Q: What does HSE06 + transition-state theory with a kT/h prefactor give for a Si-centred dangling bond with O₂Si back-bonds near the interface of SiO2 grown on Si(110) (1.4 Å into the amorphous SiO2 from interface 1, total charge 0, reaction: Si-H → bare Si + H on a nearby anion) (remark: one path at one site in one model; this method missed its lab check)?
A: The log10 of the zero-point-corrected forward rate per second (at 125 °C) is -29.6, the log10 of the zero-point-corrected forward rate per second (at 400 °C) is -12.0, the log10 of the zero-point-corrected reverse rate per second (at 125 °C) is 3.2 and the log10 of the zero-point-corrected reverse rate per second (at 400 °C) is 7.4.